Compound; Case; Theory; Remark; Result
slab model of the monoclinic ZrO₂ (110) surface (P21/c, free-standing, 10 cation layers); clean slab; r2SCAN+rVV10; not checked against measurements; "mean cation Bader charge QB in cation layer 1 from the surface, averaged over the upper and lower faces 2.59 e; mean cation Bader charge QB in cation layer 2 from the surface, averaged over the upper and lower faces 2.65 e; mean cation Bader charge QB in cation layer 3 from the surface, averaged over the upper and lower faces 2.67 e; mean cation Bader charge QB in cation layer 4 from the surface, averaged over the upper and lower faces 2.67 e; mean cation Bader charge QB in cation layer 5 from the surface, averaged over the upper and lower faces 2.67 e"
a free-standing (011) film of 8 cation layers cut from polar orthorhombic (Pca21) HfO2; polar axis c, with 1 × (O added as a peroxide) on each face per 37 Å² cell; r2SCAN+rVV10; "not checked against measurements; it may have no barrier to the lower form; only metastable"; "average Bader charge on the cations of cation plane 1, counting from the surface with positive polarization charge 2.60 e; average Bader charge on the cations of cation plane 2, counting from the surface with positive polarization charge 2.66 e; average Bader charge on the cations of cation plane 3, counting from the surface with positive polarization charge 2.65 e; average Bader charge on the cations of cation plane 4, counting from the surface with positive polarization charge 2.66 e; average Bader charge on the cations of cation plane 5, counting from the surface with positive polarization charge 2.66 e; average Bader charge on the cations of cation plane 6, counting from the surface with positive polarization charge 2.67 e"